Q: What does r2SCAN meta-GGA give for a Ga vacancy containing 3 extra H near the interface of an amorphous Al2O3 film on amorphous InGa3Zn2O8 (within non-crystalline InGa3Zn2O8, 2.2 Å from interface no. 1) (remark: one site in one model; a metastable level in HSE06; the glass itself may hold the carrier; includes a wider rearrangement of the stack; the same calculation in HSE06 missed its lab check)?
A: The ε(+2/+1) − E_VBM, a-InGa3Zn2O8 is 0.74 eV.

Task: estimate the HSE06 hybrid DFT result for interstitial H near the a-HfO2/a-InGa3Zn2O8 interface (1.2 Å deep in the amorphous InGa3Zn2O8 measured from interface #2, number of bonds: 1 to O for charge +1 e, 2 to Zn for charge -1 e) (remark: one site in one model; one charge is only metastable; the glass itself may hold the carrier; not converged with the cell's size; this method missed its lab check).
Answer: ε(+1/-1) − E_VBM, a-InGa3Zn2O8 3.45 eV, CTL (+1/-1) depth below the a-InGa3Zn2O8 CBM -0.59 eV, ε(+1/-1) − E_VBM, a-HfO2 3.35 eV and CTL (+1/-1) depth below the a-HfO2 CBM 2.21 eV